DFT results

* SnSSe-on-PtSe<sub>2</sub> bilayer, AbC CbA stacked, with the SnSSe layer ordered Se-Sn-S upward, sites labeled bottom to top, uppercase for anions and lowercase for cations, strained to the same lattice parameter: optB86b-vdW (remark: not checked against measurements; sensitive to the choice of valence shells) relative stacking energy (AbC AcB set to zero) 77.91 meV per unit cell, vertical distance between the nearest atomic planes of adjacent layers 3.639 Å